First-principles data

Task: estimate the RPBE on rescaled PBEsol geometries result for decohesion at a (0001) layer of interstitial helium atoms in hexagonal cobalt (space group P6_3/mmc, No. 194) (4.78 He atoms/nm² (1 per 4 primitive surface cells), charge-neutral supercell, cleaved between atomic layers 1.98 Å apart) (remark: not checked against measurements).
Answer: relaxed ΔW_sep per He atom (bulk-to-surface E_seg, negative if embrittling) -4.92 eV, relaxed (W_sep − W_sep,pure)/W_sep,pure -94.6 % and Griffith work of fracture after relaxation (both fracture surfaces together) 0.204 J m-2